## Cd3Te2S (space group P3m1)
a photovoltaic cell's simulation (drift-diffusion, with HSE06's gap and AMSET on r2SCAN's bands) results
PV cell efficiency (lamp illumination): 0.1 %
fill factor (FF) under the lamp: 27 %
short-circuit photocurrent normalised to incident optical power from the lamp: 263 mA/W
open-circuit voltage under lamp illumination: 0.01 V

## orthorhombic SnZnN2 (space group Pna21), light: lamp, lifetime: 1, gap: HSE06, bands: semilocal, shift: -0.14
a photovoltaic cell's simulation (drift-diffusion from r2SCAN+rVV10 and HSE06, with an input set by hand) results
remark: with an input set by hand
PV cell efficiency (lamp illumination): 12.4 %
open-circuit voltage under lamp illumination: 0.40 V
short-circuit photocurrent normalised to incident optical power from the lamp: 465 mA/W
fill factor (FF) under the lamp: 66 %

## triclinic Bi2LiCl7 (space group P-1)
a photovoltaic cell's simulation (drift-diffusion, with HSE06's gap and AMSET on r2SCAN's bands) results
PV cell efficiency (lamp illumination): 0 %

## Cd2ZnSe3 (space group Cmc21), light: lamp, lifetime: 1, gap: HSE06, bands: semilocal
a photovoltaic cell's simulation (drift-diffusion, with HSE06's gap and AMSET on r2SCAN's bands) results
PV cell efficiency (lamp illumination): 28.5 %
open-circuit voltage under lamp illumination: 0.82 V
short-circuit photocurrent normalised to incident optical power from the lamp: 447 mA/W
fill factor (FF) under the lamp: 78 %

## monoclinic LaSiTe3 (space group P21/c)
a photovoltaic cell's simulation (drift-diffusion, with HSE06's gap and AMSET on r2SCAN's bands) results
PV cell efficiency (lamp illumination): 12.3 %
fill factor (FF) under the lamp: 78 %
short-circuit photocurrent normalised to incident optical power from the lamp: 186 mA/W
open-circuit voltage under lamp illumination: 0.85 V

## rhombohedral AlCdSbTe (space group R3m)
a photovoltaic cell's simulation (drift-diffusion, with HSE06's gap and AMSET on r2SCAN's bands) results
PV cell efficiency (lamp illumination): 22.4 %
fill factor (FF) under the lamp: 75 %
short-circuit photocurrent normalised to incident optical power from the lamp: 456 mA/W
open-circuit voltage under lamp illumination: 0.66 V

## chalcopyrite BeSiAs2
a photovoltaic cell's simulation (drift-diffusion, with HSE06's gap and AMSET on r2SCAN's bands) results
PV cell efficiency (lamp illumination): 1.11 %
fill factor (FF) under the lamp: 66 %
short-circuit photocurrent normalised to incident optical power from the lamp: 40 mA/W
open-circuit voltage under lamp illumination: 0.42 V